First-principles data

With DFT (PBEsol), we obtain for Cs2AgF5 (P4/mmm) a formation energy of -2.00 eV/atom.
With DFT (PBEsol), we obtain for Sc2AlGaN4 (Pm, no. 6) (m/n superlattice, m = 2, n = 2) a formation energy of -1.37 eV/atom.
With BEEF-vdW, we obtain for Nb3TaTiMo2 (R3m) (1 + 1 superlattice) a formation energy of -0.08 eV/atom.
With SevenNet-0 (machine-learned potential), we obtain for EuLiTeF (P4/nmm) a formation energy of -2.27 eV/atom.
Calculations on Co2Ag (I4/mmm, no. 139) with SevenNet-0 (machine-learned potential) (remark: doubtful: it relaxed to a cell whose proportions differ from the given one's by over 8%) yield a formation energy of 0.18 eV/atom.
Calculations on Zr4In2AlGa (Cmmm) (1 + 1 superlattice) with DFT (PBEsol) yield a formation energy of -0.42 eV/atom.
Calculations on HfZrNi2Ge4 (P4mm, no. 99) with MS1 (remark: doubtful: it includes the strain energy of another functional's geometry) yield a formation energy of -0.60 eV/atom.
With MACE-MPA-0 (machine-learned potential), we obtain for BaPtGaGe2 (I4mm, no. 107) a formation energy of -0.66 eV/atom.
Calculations on SnGeS4 (P2221, no. 17) (m/n superlattice, m = 2, n = 2) with DFT (PBEsol) yield a formation energy of -0.33 eV/atom.
With r2SCAN meta-GGA, we obtain for Mo2Cu3Ni3 (P-6m2, no. 187) a formation energy of 0.23 eV/atom.
In experiments on ZrPt (Cmcm), the formation enthalpy is -190 kJ/mol. With DFT (PBEsol), we obtain for CrB-type ZrPt a formation energy of -1.10 eV/atom.
With r2SCAN meta-GGA, we obtain for Ti2Co2SiGe (Pmc21, no. 26) (m/n superlattice, m = 4, n = 4) a formation energy of -0.67 eV/atom.
With DFT (PBEsol), we obtain for AgAuIn4 (P4/mbm) (2 + 2 superlattice) a formation energy of -0.13 eV/atom.
With PET-OMat-S (machine-learned potential), we obtain for Nb2SeS (Pmm2, no. 25) (m/n superlattice, m = 4, n = 4) a formation energy of -0.71 eV/atom.
With r2SCAN meta-GGA, we obtain for HfZrTeSe (Pm, no. 6) (m/n superlattice, m = 2, n = 2) a formation energy of -1.07 eV/atom.
With OFR2, we obtain for TaMoVCrC2 (Pm) (1 + 1 superlattice) (remark: doubtful: it includes the strain energy of another functional's geometry) a formation energy of -0.35 eV/atom.
Calculations on Ir4SiGe (P21/c, no. 14) (m/n superlattice, m = 2, n = 2) with DFT (PBEsol) yield a formation energy of -0.30 eV/atom.
With DFT-LDA, we obtain for CuAl2Ru2 (P4/m) (1 + 1 superlattice) (remark: doubtful: it includes the strain energy of another functional's geometry) a formation energy of -0.38 eV/atom.
Calculations on HfNb2 (Cmcm, no. 63) with BLYP (remark: doubtful: it includes the strain energy of another functional's geometry) yield a formation energy of 0.05 eV/atom.
With RPA@PBEsol, we obtain for Mo2CoPt (I4/mmm, no. 139) (remark: doubtful: it includes the strain energy of another functional's geometry) a formation energy of -0.12 eV/atom.
Calculations on Pb2CdSnSe2S2 (Pm, no. 6) (m/n superlattice, m = 3, n = 3) with DFT (PBEsol) yield a formation energy of -0.49 eV/atom.
Calculations on Ru2BiSb (Pmc21, no. 26) (m/n superlattice, m = 1, n = 1) with SevenNet-0 (machine-learned potential) yield a formation energy of 0.05 eV/atom.
Experiment gives BaWO4 (I41/a) a formation enthalpy of -407 kcal/mol (298 K). With DFT (PBEsol), we obtain for scheelite-type BaWO4 (I41/a) a formation energy of -2.68 eV/atom.
Calculations on VPd2Pt2 (P4/m, no. 83) (m/n superlattice, m = 1, n = 1) with optB86b-vdW (remark: doubtful: it includes the strain energy of another functional's geometry) yield a formation energy of -0.31 eV/atom.